Computed values

Al4(P2S6)3 (C2) | HSE06 hybrid DFT | calculated band gap with SOC: 3.20 eV